transfer of the cyclo[CCHCHCHCHCH] ligand from Ru(cyclo[CCHCHCHCHCH])(chd)* to the Ru(0001) surface, leaving Ru(chd)*, chd: 1,3-cyclohexadiene by rev-vdW-DF2 => d(Ru–C) at the transition state for the bond being cleaved 2.95 Å, magnitude of the imaginary vibrational wavenumber at the saddle point, slab kept rigid 54 cm-1, q_Bader(ads) at the TS -0.33 e, ZPE(TS) − ZPE(reactant state) -0.02 eV